First-principles data

Compound	Symmetry	System	Theory	Remark	Result
h-BN	P6_3/mmc, hexagonal	V_N-Be_B, at the measured lattice, charge +1, spin 1/2, about Cs symmetry, nucleus: B with 3 N at 1.40 to 1.48 Å, 2.57 Å from the atom with the most spin, mean of 2 alike	r2SCAN on HSE06 geometries	this charge is never the stable one	¹¹B quadrupolar coupling constant C_Q 3.66 MHz; spin density integrated over the atom's Voronoi cell 0.003 electrons
GaN	-	P_N-B_Ga, charge +1, spin 1/2, about Cs symmetry, nucleus: B with 3 N at 1.57 to 1.58 Å and 1 P at 2.15 Å, part of the defect, 2.15 Å from the atom with the most spin	r2SCAN on HSE06 geometries	this charge is never the stable one	¹¹B quadrupolar coupling constant C_Q 2.00 MHz; spin density integrated over the atom's Voronoi cell 0.040 electrons
cubic diamond (C)	-	C_i-B_C, charge 0, spin 1/2, about Cs symmetry, nucleus: B with 5 C at 1.54 to 1.89 Å, part of the defect, 1.54 Å from the atom with the most spin	HSE06	-	¹¹B quadrupolar coupling constant C_Q 1.78 MHz; electric field gradient asymmetry parameter 0.30; spin density integrated over the atom's Voronoi cell 0.008 electrons; site-projected net spin of s character (PAW sphere) -0.003 electrons; N_p↑ − N_p↓ in the atom's PAW sphere -0.004 electrons